r2SCAN meta-GGA gives LiScO2 (space group R-3m, #166) a mean electron mass of 0.60 electron masses.